r2SCAN+rVV10 run on orthorhombic antipolar ZrO2 (space group No. 61, Pbca) containing uncompensated oxygen vacancies on 1.56% of the O sublattice, epitaxially constrained to the polar phase's -2% biaxially strained (111) plane, in its own most stable orientation, Zr32O63 cell (remark: not checked against measurements) finished: shortest edge length of the pseudo-cubic unit cell = 5.003 angstrom, middle pseudocubic lattice parameter = 5.036 angstrom, maximum pseudocubic lattice parameter = 5.223 angstrom
CCSD(T)//ωB97X-D3(BJ) run on gas-phase dissociative ionization e⁻ + Se(NEtMe)2 → Se(NEtMe) + NEtMe⁺ (rearranged) + 2 e⁻ (remark: not checked against measurements) finished: thermodynamic threshold (T = 0 K) = 7.09 eV